Simulation summary

SevenNet-l3i5 (machine-learned potential) predicts that Cu2InLaO4 (C2/m) has a Hill-averaged shear modulus GH of 26.19 GPa, a Young's modulus E in the Hill approximation of 72.45 GPa, a Hill-averaged Poisson ratio of 0.383, an isotropic aggregate VP of 4.927 km s⁻¹, a transverse elastic wave velocity in the polycrystal of 2.146 km s⁻¹ and a Debye temperature ΘD from the average sound velocity of 285.0 K.

PET-OMat-S (machine-learned potential) gives Pt3Te4S2 (R3) a Hill-averaged shear modulus GH of 25.02 GPa, a Young's modulus E in the Hill approximation of 62.78 GPa, an elastic stiffness constant C11 of 135.6 GPa, an elastic stiffness constant C12 of 46.07 GPa, an elastic stiffness constant C13 of 26.39 GPa and an elastic stiffness constant C33 of 29.95 GPa.